First-principles data

Compound, Symmetry, Functional, Remark, Formation enthalpy [eV/atom]
ZrV5Ga2N2, Amm2, rev-vdW-DF2, doubtful: it includes the strain energy of another functional's geometry, -0.77